Computed values

When Ag3 K3 P2 (R3̄m, rhombohedral) is calculated with PBEsol, with the gap widened to HSE06's, the electronic dielectric constant with a scissor shift to the HSE06 band gap is 7.1 and the ε_static (E_g widened to the HSE06 value) is 13.1.
We ran PBEsol, with the gap widened to HSE06's on beta-InSe (P6₃/mmc, hexagonal) and found that its electronic dielectric constant with a scissor shift to the HSE06 band gap is 6.8 and its ε_static (E_g widened to the HSE06 value) is 9.3.
We ran PBEsol, with the gap widened to HSE06's on chalcopyrite LiInSe2 (I-42d) and found that its electronic dielectric constant with a scissor shift to the HSE06 band gap is 5.2 and its ε_static (E_g widened to the HSE06 value) is 8.2.
When Al2 C1 S1 (I4̄2d, tetragonal) is calculated with PBEsol, with the gap widened to HSE06's, the electronic dielectric constant with a scissor shift to the HSE06 band gap is 5.9 and the ε_static (E_g widened to the HSE06 value) is 9.9.